Computed values

According to DFT (PBEsol), monoclinic Li₂GaAlSe₂S₂ in C2 has a K_0 of 46 GPa.
At the SevenNet-0 (machine-learned potential) level, monoclinic MgHg₂Be₂ZnS₆ in Cm shows a V/N of 20.5 Å³/atom.
At the r2SCAN meta-GGA level, trigonal Ga₆NP₄As in P3m1 (remark: without LO-TO splitting) shows an ω_max(Γ) of 587 1/cm.
According to HSE06 hybrid DFT, tetragonal Li₂CdSnTe₄ in I4̄2m (remark: doubtful) has a m_e* of 0.18 m0.
According to PET-OMat-S (machine-learned potential), tetragonal RbCoSe₂ in I4̄m2 has an E_form of -0.50 eV per atom.
At the DFT (PBEsol) level, trigonal RuIr₂ in P3̄m1 shows a V/N of 13.8 Å³/atom.
At the DFT (PBEsol) level, V4GaGe in P4/mmm shows a D(E) averaged from about 0.2 eV below to about 0.2 eV above E_F of 0.766 states/eV per atom.
At the r2SCAN meta-GGA level, L12 NbRu3 in Pm-3m (+2% uniaxial strain along [001], other dimensions held) shows a D(E) averaged from about 0.2 eV below to about 0.2 eV above E_F of 1.072 states/eV per atom, an average band velocity magnitude at E_F of 4.964 10⁵ m/s, an energy relative to the unstrained structure of 6.935 meV atom⁻¹ and a uniaxial stress (tension positive) of 7.593 GPa.
At the mTASK level, tetragonal RbLiWO₄ in I4̄ shows a theoretical band gap of 6.77 eV.
According to HSEsol+SOC, CaYPt2 in P4/mmm has a V/N of 20.6 Å³/atom.
According to TASK, K2AgOI in P4/mmm has a theoretical minimum direct energy gap of 3.601 eV.
According to SevenNet-0 (machine-learned potential), monoclinic ZnY₂F₈ in C2/m has an E_form of -3.56 eV per atom.
According to DFT (PBEsol), rhombohedral ordered Na₀.₅K₀.₅H in R3m (remark: doubtful: the cell is unstable against strain in DFT) has a C11 of 32.46 GPa, a C12 of 12.61 GPa, a C13 of 1.71 GPa, a C33 of 61.05 GPa and a C44 of -7.62 GPa.
At the PBEsol+DMFT level, monoclinic CsVTe₂ in C2/c shows a maximum dynamically screened moment of a d shell in the paramagnetic state of 1.742 μB and a largest unscreened (instantaneous) d-shell local moment of 2.390 μB.
According to DFT (PBEsol), Ga2AlBN4 in P-42m (-0.75% biaxial strain in the (001) plane) has a V/N of 9.5 Å³/atom.
At the r2SCAN meta-GGA level, monoclinic InAl₃AsSb₃ in Pm shows an E_form of -0.30 eV per atom.